Ga2AgY2 in #12 | r2SCAN | 4d-projected electron count per Y site in the occupied bands: 1.9 | band center ε_4d − EF of occupied Y states: -1.91 eV | 4d-projected electron count per Ag site in the occupied bands: 9.7 | band center ε_4d − EF of occupied Ag states: -5.31 eV | 4s-projected electron count per Ga site in the occupied bands: 1.2 | band center ε_4s − EF of occupied Ga states: -6.41 eV
Sn4Pd3RhCa2 in #115 | r2SCAN | 5p-projected electron count per Sn site in the occupied bands: 2.9 | band center ε_5p − EF of occupied Sn states: -3.07 eV
Ga2Rh2Ge in #164 | r2SCAN | 4s-projected electron count per Ge site in the occupied bands: 1.3 | band center ε_4s − EF of occupied Ge states: -9.53 eV | 4p-projected electron count per Ge site in the occupied bands: 2.5 | band center ε_4p − EF of occupied Ge states: -4.33 eV
Au5Li4 in #139 | r2SCAN | 5d-projected electron count per Au site in the occupied bands: 9.8 | band center ε_5d − EF of occupied Au states: -4.59 eV
V2AlB6 in P6/mmm | r2SCAN | 3d-projected electron count per V site in the occupied bands: 3.9 | band center ε_3d − EF of occupied V states: -3.12 eV | 3p-projected electron count per Al site in the occupied bands: 1.4 | band center ε_3p − EF of occupied Al states: -9.07 eV | 2p-projected electron count per B site in the occupied bands: 2.7 | band center ε_2p − EF of occupied B states: -6.15 eV
InNi2Mg2 in #15 | r2SCAN | 3d-projected electron count per Ni site in the occupied bands: 9.0 | band center ε_3d − EF of occupied Ni states: -1.61 eV | 5s-projected electron count per In site in the occupied bands: 1.5 | band center ε_5s − EF of occupied In states: -6.22 eV | 5p-projected electron count per In site in the occupied bands: 3.1 | band center ε_5p − EF of occupied In states: -3.18 eV
InAgCaF6 in #102 | r2SCAN | 4d-projected electron count per Ag site in the occupied bands: 10 | VBM-referenced center of mass of the occupied Ag 4d partial DOS: -0.73 eV | 5s-projected electron count per In site in the occupied bands: 0.4 | VBM-referenced center of mass of the occupied In 5s partial DOS: -6.54 eV | 5p-projected electron count per In site in the occupied bands: 0.5 | VBM-referenced center of mass of the occupied In 5p partial DOS: -4.98 eV
TiHfAs in #62 | r2SCAN | 5d-projected electron count per Hf site in the occupied bands: 3.2 | band center ε_5d − EF of occupied Hf states: -2.34 eV | 3d-projected electron count per Ti site in the occupied bands: 3.1 | band center ε_3d − EF of occupied Ti states: -1.42 eV | 4s-projected electron count per As site in the occupied bands: 1.4 | band center ε_4s − EF of occupied As states: -12.19 eV